Simulation summary

* ordered Mg0.5Cd0.5S0.5Se0.5 in Cm, neutral Mg-site vacancy (V_Mg) (next to 3 S and 1 Se), 36-atom cell: PBEsol (remark: doubtful: the moment doesn't fit the electron count, so bands are partly filled on this k-mesh) net spin magnetization integrated over the cell 0.765 Bohr magnetons, largest single-site spin moment (m_max) 0.119 Bohr magnetons
* ZrNbRuC in P-6m2: r²SCAN atomic volume 15 Å³/atom
* ordered Cd0.5Hg0.5S0.25Te0.75 in Cm, (010) surface, 4.5 Å film: HSE06 ionization potential (IP) 5.8 eV
* Rh4SiP in R-3m, Cl substituting for P (Cl_P), 1 in 4: optB86b-vdW density of electronic states g(E) within roughly 0.4 eV on either side of the Fermi level 0.517 states/eV per atom
* 8H-SiC in P63mc, Br substituting for C (Br_C) (site 3 of 4), 3.12% Br: HSE06 computed maximum gap around the Fermi energy 1.819 eV, computed gap between the highest occupied and lowest unoccupied levels 0.000 eV; vs measured: undoped SiC (8H, P63mc): band gap = 2.86 eV (indirect, exciton gap)
* TiAl3 in C2/m, Nb substituting for Ti (Nb_Ti), 1 in 9: r2SCAN+SOC density of electronic states g(E) within roughly 0.4 eV on either side of the Fermi level 0.499 states/eV per atom
* V3W2Al in P4/mmm, (110) surface, 8.8 Å film: r2SCAN+D3(BJ) density of electronic states g(E) within roughly 0.2 eV on either side of the Fermi level 0.873 states/eV per atom
* Ti3VC2N2 in C2/m, (010) surface, 4.5 Å film: PBEsol surface formation energy 3.3 J/m^2